Calculated properties

BAlAsSb (R3m) / r²SCAN (remark: doubtful: it includes the strain energy of another functional's geometry) / formation energy: -0.06 eV atom⁻¹
Fe2AsBr (P-6m2), at 5 GPa / rev-vdW-DF2 / total magnetic moment per atom: 0.86 μB per atom
Na3Pb2 (C2/m) / LDA / minimum first-shell distance around Pb: 3.233 angstrom / maximum distance from Pb to its first-shell neighbors: 3.542 angstrom
Al3B4N7 (Cm), at 4 GPa / r2SCAN+rVV10 / volume per atom: 9.8 Å³/atom
RuPt (P-6m2), +3% biaxial strain in the (11-20) plane / r²SCAN / volume per atom: 15.0 Å³/atom
HfSeTe (P-6m2) / rev-vdW-DF2 / DOS within ~0.2 eV of E_F: 0.348 states/eV per atom
HfZrSnS6, sheet, +2.4% biaxial strain in its plane / r²SCAN / electron affinity χ: 6.03 eV
Na4IrO4 (I4/m) / LDA / volume per atom: 12.5 Å³/atom
CoNiSnSi (P4mm) / PET-OMat-S (machine-learned potential) / bulk elastic modulus: 134 GPa
FeGa2Te4 (P-42m) / PBEsol (remark: not the ground state) / volume per atom: 29.1 Å³/atom
FeAg (P4/mmm), cell parameters taken from FePt / EAM (force field) / c44: 104.9 GPa
PrYAl4 (F-43m) / PET-OMat-S (machine-learned potential) / volume per atom: 21.2 Å³/atom